Compound; Symmetry; System; Method; Remark; Result
interstitial P at the Σ7 (321)[-111] symmetric tilt grain boundary in bcc W; -; one P atom per 0.38 nm² of boundary, pulled along its normal at 0 K with the lateral lattice held, 60-site bicrystal 5.5 Å across at its narrowest with boundaries 13 Å apart, strain counted from the clean bicrystal's length, tension positive; RPBE; not fully relaxed; "σnn(ε = 14.25%) 19.2 GPa; σnn(ε = 15%) 16.5 GPa"
Ru(0001), with a full layer of H in fcc hollows; -; "surface Ru atom (bonded to 2 H and 9 Ru; level with the adsorbate-free surface's top heavy atom; one of 3 alike) beside reacted SiMe3(NEt2) (turned into C7H20NSi (with H from the slab, with no bond to the surface)), coverage 0.99 per nm²"; r2SCAN ΔSCF on r2SCAN+rVV10 geometries; "its lab check passed, but had no case like this; other products may be lower"; "Ru 3d5/2 binding energy (referenced to the Fermi level, calibrated to one measured line) 279.72 eV; ΔBE(Ru 3d5/2) vs. the substrate peak -0.28 eV; initial-state part of BE(Ru 3d5/2) − BE(substrate Ru 3d5/2) -0.22 eV; final-state term of ΔEB(Ru 3d5/2) relative to the substrate peak -0.06 eV"
isolated neutral O–K atom pair; -; head-on impact, CM-frame energies, lowest electronic state obtained; scalar-relativistic Hartree-Fock; not checked against measurements; "distance of closest approach at 1000 eV 0.3504 Å; distance of closest approach at 3000 eV 0.2142 Å"
bare Mo(110); -; I atom (bonded to Hf, and to Mo of the surface) of intact adsorbed HfI4, coverage 0.89 per nm²; r2SCAN+rVV10; partly dissociated, with a bond stretched by over 18%; "I-Hf bond distance 2.86 Å; interatomic distance of the I-Mo bond (adsorbate to substrate) 2.87 Å; height along the surface normal, measured from the adsorbate-free slab's topmost heavy atom 3.0 Å"
baddeleyite (ZrO2); -; substitutional magnesium on the zirconium site (Mg_Zr), charge -1, spin 1/2, about C1 symmetry, nucleus: Mg with 6 O at 2.02 to 2.23 Å, part of the defect, 2.18 Å from the atom with the most spin; DD-PBE0 on HSE06 geometries; "this charge is never the stable one; the isotropic part lacks core polarization"; "isotropic hyperfine constant a(²⁵Mg) 1.97 MHz; anisotropic ²⁵Mg hyperfine coupling constant b (A∥ = a + 2b) -0.25 MHz"
an O vacancy near the interface of amorphous HfO2 on amorphous SiO2; -; 0.8 Å into the amorphous SiO2 from interface 1, total charge 0, reaction: the O vacancy + H2 → 2 H on its cations; r2SCAN+rVV10; "one path at one site in one model; the bonds that change differ from those named; may include a change elsewhere in the stack; not checked against measurements"; "barrier for the forward reaction 2.71 eV; reverse activation energy 1.91 eV; reaction energy ΔEr (EFS − EIS) 0.81 eV"
polar Pca2₁ ZrO2 containing B on 12.5% of cation sites together with compensating O-site vacancies on 3.12% of O sites; -; cell relaxed to zero stress, single Zr28B4O62 SQS, all units switched together via the tetragonal structure; HSE06 on r2SCAN+rVV10 geometries; "the polar phase is strongly distorted; the band's highest image may be no saddle; the tetragonal structure is distorted"; calculated bandgap (at the transition state) 5.43 eV
Si-I; -; lithium–zinc complex (Li_i–Zn_Si), most favourable atomic arrangement for each defect charge; HSE06; -; "ε(0/-1) − E_VBM at ΔV/V = -1.5% (hydrostatic) 0.240 eV; ε(0/-1) − E_VBM at ΔV/V = +1.5% (hydrostatic) 0.255 eV; ε(0/-1) − E_VBM at -2% (001) biaxial strain, lowest-energy orientation 0.210 eV; ε(0/-1) − E_VBM at +2% (001) biaxial strain, lowest-energy orientation 0.148 eV; defect level E(0/-1) − Ev in the most stable orientation, uniaxially stressed along [110] to -1% strain 0.218 eV; defect level E(0/-1) − Ev in the most stable orientation, uniaxially stressed along [110] to +1% strain 0.233 eV"
[VO(C6H5O2)(OH)2] species in an aqueous medium; -; "tetrahedral, singlet, ligand bound by 1 phenolic O, protonated at phenolic O; ligand, in any protonation state: catecholate"; B3LYP-D4/C-PCM with no outer waters; -; "distance from the most positive H to its bonded O atom 0.973 Å; ZPVE 336.2 kJ mol⁻¹; number of atoms directly bonded to the vanadium atom 4"
gas-phase diatomic TeF dissociating to Te + F; -; -; r2SCAN-D4//ωB97X-D3(BJ); not checked against measurements; BDE at 0 K 3.52 eV
amorphous In-Ga-Zn oxide (In:Ga:Zn = 1:1:4); -; "O atom (bonded to 1 Ga and 3 Zn; 3.20 Å from the defect) at an O vacancy holding two H (charge +2; as one H on metal and a hydroxyl; the missing O was bonded to 2 Ga and 1 Zn; nearest metals Ga at 1.8 Å, Zn at 1.9 Å, Ga at 2.0 Å, Ga at 3.2 Å and Ga at 3.4 Å)"; LAK on r2SCAN geometries; "such values missed their lab check; a learned potential made the glass"; ¹⁷O quadrupolar coupling constant C_Q -2.00 MHz
monoclinic HfO2; P21/c; nitrogen–carbon complex (N_O–C_O), charge +1, at a 3-fold site of O, C1 symmetry, local vibrational mode: the only one, mainly a stretch of N-C; HSE06 at r2SCAN's lattice; its lab check passed, but had no case like this; harm. freq. 1513 cm⁻¹
the gas-phase reaction SnMe3(SiMe3) → SnMe3 + SiMe3; -; -; ωB97M-V//PBE0-D3(BJ); -; "BDE at 298 K 287.0 kJ mol⁻¹; reaction Gibbs free energy at 298 K and 1 bar 236 kJ mol⁻¹; reaction Gibbs free energy at 500 K and 1 bar 200 kJ mol⁻¹; reaction Gibbs free energy at 700 K and 1 bar 164 kJ mol⁻¹"
OH-terminated amorphous Al2O3 (7.2 OH nm⁻²); -; "reaction O-H* + MoO2Cl2 → O-MoO2Cl* + HCl at a full inhibitor layer of chlorotrimethylsilane (bound by SiMe3Cl + H* → SiC3H9* + HCl; 2.7 per nm²), at a gas pressure of 10 Pa, in a 1.11 nm² simulation cell"; transition-state theory on ωB97M-V//r2SCAN+rVV10; "not checked against measurements; one patch of a glass that a learned potential made; the slab has a lower form; with estimated vibrations"; "log10 of the net rate per site in s⁻¹ at 250 °C, for this reaction in the absence of competing ones -2.8; log10 of the net rate per site in s⁻¹ at 400 °C, for this reaction in the absence of competing ones -2.5; log10 of the net rate per site in s⁻¹ at 550 °C, for this reaction in the absence of competing ones -2.2"
ScAl; Pm-3m; interstitial scandium (Sc_i); r2SCAN + transition-state theory with r2SCAN vibrations; "this method missed its lab check on diffusion in compounds; its lowest form is Sc on Al's site plus Al interstitial; a lower path may exist; uses lower magnetic states in which it wasn't relaxed"; log10 of the defect diffusion coefficient in cm²/s at 300 °C -13.5
OH-terminated amorphous SiO2 (4.1 OH nm⁻²); -; "reaction C2H3O2* + H2O → AcOH + OH* at a full inhibitor layer of acetic acid (bound by AcOH + OH* → C2H3O2* + H2O; 3.4 per nm²), cell footprint 1.45 nm²"; ωB97M-V//r2SCAN+rVV10; "r2SCAN+rVV10 missed its lab check on layers' densities and losses; one patch of a glass that a learned potential made; the saddle covers only part of the step; the slab has a lower form"; "ETS − EIS, with the adsorbed state as initial state (IS) 0.64 eV; apparent barrier (transition state vs. separated reactants) 0.10 eV"